Within r²SCAN, YPt2Si2 (P4/nmm, tetragonal) (r2SCAN-relaxed structure) is found to have an average Fermi velocity of 6.35 ×10⁵ m/s.
Within HSE, BaGe (Cmcm) (r2SCAN structure, axes c < a < b) is found to have an average Fermi velocity of 5.67 ×10⁵ m/s.
Within GGA-PBEsol, ScRu3C (Pm-3m, cubic) (r2SCAN-relaxed structure) is found to have an average Fermi velocity of 4.38 ×10⁵ m/s.
Within GGA-PBEsol, C15 LuNi2 (r2SCAN-relaxed structure) is found to have an average Fermi velocity of 3.36 ×10⁵ m/s.
CaZn11 (I41/amd, tetragonal) (r2SCAN-relaxed structure) was studied in r²SCAN, where its average Fermi velocity equals 8.73 ×10⁵ m/s.
Li2AgIn (F-43m, cubic) (r2SCAN-relaxed structure) was studied in r2SCAN with spin–orbit coupling, where its average Fermi velocity equals 11.2 ×10⁵ m/s.
HfGa2 (I41/amd) (r2SCAN structure) was studied in GGA-PBEsol, where its average Fermi velocity equals 6.09 ×10⁵ m/s.
Within r2SCAN with spin–orbit coupling, Na3AgIn2 (Fd-3m, cubic) (r2SCAN-relaxed structure) is found to have an average Fermi velocity of 4.30 ×10⁵ m/s.
BaPd2Sb2 (I4/mmm, tetragonal) (r2SCAN-relaxed structure) was studied in HSE (remark: without dispersion, so weakly bound layers or chains may lie too far apart), where its average Fermi velocity equals 8.93 ×10⁵ m/s.
Y5Ge3 (P63/mcm, hexagonal) (r2SCAN-relaxed structure) was studied in r²SCAN, where its average Fermi velocity equals 2.44 ×10⁵ m/s.
Within r²SCAN, SrCd (Pm-3m) (r2SCAN structure) is found to have an average Fermi velocity of 7.61 ×10⁵ m/s.
Within HSE, Ti2Ag (I4/mmm, tetragonal) (r2SCAN-relaxed structure) is found to have an average Fermi velocity of 5.81 ×10⁵ m/s.
Within r2SCAN with spin–orbit coupling, TaNiGe (Pnma) (r2SCAN structure, axes b < a < c) is found to have an average Fermi velocity of 3.17 ×10⁵ m/s.
ZrCoP (Pnma, orthorhombic) (r²SCAN geometry, b < a < c setting) was studied in r2SCAN with spin–orbit coupling, where its average Fermi velocity equals 2.45 ×10⁵ m/s.
Within GGA-PBEsol, stannite Cu2HgSnTe4 (r2SCAN-relaxed structure) (remark: without dispersion, so weakly bound layers or chains may lie too far apart; its Fermi surface is small, so slight doping could change this greatly; it has a gap, or nearly one, in some functional, so may be no metal) is found to have an average Fermi velocity of 4.01 ×10⁵ m/s.
Within HSE, YPd2Ge (Pnma) (r2SCAN structure, axes c < b < a) is found to have an average Fermi velocity of 4.45 ×10⁵ m/s.
Within LAK, Al5W (P6322, hexagonal) (r2SCAN-relaxed structure) is found to have an average Fermi velocity of 8.40 ×10⁵ m/s.
Pd3As (I-4, tetragonal) (r2SCAN-relaxed structure) was studied in HSE, where its average Fermi velocity equals 4.57 ×10⁵ m/s.
BaPt5 (P6/mmm) (r2SCAN structure) was studied in GGA-PBEsol, where its average Fermi velocity equals 5.27 ×10⁵ m/s.
Within HSE, Rb4Au7Sn2 (R-3m, rhombohedral) (r2SCAN-relaxed structure) is found to have an average Fermi velocity of 5.92 ×10⁵ m/s.
Within r²SCAN, Lu2ReC2 (Pnma, orthorhombic) (r²SCAN geometry, b < a < c setting) is found to have an average Fermi velocity of 4.16 ×10⁵ m/s.
Within HSE, Sc2RuSi2 (C2/m) (r2SCAN structure, axes b < c < a) is found to have an average Fermi velocity of 2.78 ×10⁵ m/s.
Within r²SCAN, LuCu4Al8 (I4/mmm, tetragonal) (r2SCAN-relaxed structure) is found to have an average Fermi velocity of 7.04 ×10⁵ m/s.
ZrCuSiP (P4/nmm, tetragonal) (r2SCAN-relaxed structure) was studied in r²SCAN, where its average Fermi velocity equals 6.97 ×10⁵ m/s.
Within r²SCAN, Li4RhH5 (I4/mmm, tetragonal) (r2SCAN-relaxed structure) is found to have an average Fermi velocity of 6.75 ×10⁵ m/s.
niobium subcarbide (Nb2C) (P-3m1, trigonal) (r2SCAN-relaxed structure) was studied in GGA-PBEsol (remark: the lattice has imaginary phonons at 295 K in one or more functionals), where its average Fermi velocity equals 4.06 ×10⁵ m/s.
Within GGA-PBEsol, YRe4Si2 (P42/mnm, tetragonal) (r2SCAN-relaxed structure) is found to have an average Fermi velocity of 4.33 ×10⁵ m/s.
Ir3Ge7-type trimolybdenum heptaantimonide (r2SCAN-relaxed structure) was studied in r2SCAN with spin–orbit coupling, where its average Fermi velocity equals 2.10 ×10⁵ m/s.
Within GGA-PBEsol, LuOsB2 (Pnma, orthorhombic) (r²SCAN geometry, b < a < c setting) is found to have an average Fermi velocity of 2.34 ×10⁵ m/s.
shandite-type Ni3Sn2S2 (R-3m) (r2SCAN structure) was studied in r2SCAN with spin–orbit coupling, where its average Fermi velocity equals 4.45 ×10⁵ m/s.
Within LAK, Ta3AlC2 MAX phase (r2SCAN-relaxed structure) is found to have an average Fermi velocity of 5.02 ×10⁵ m/s.
Within r²SCAN, Y2RhSi3 (P63/mmc, hexagonal) (r2SCAN-relaxed structure) is found to have an average Fermi velocity of 5.07 ×10⁵ m/s.